Simulation summary

At the vdW-DF-C09 level, a sheet of In2SeS (remark: doubtful: the cell and its end members may not have kept one structure) shows an energy of mixing from InSe and InS as such sheets of 2.044 meV/atom.